DFT results

r2SCAN+U+rVV10 run on Tl2W2O7 in P21/c, No. 14 finished: modulus of rigidity = 31 GPa, E = 81 GPa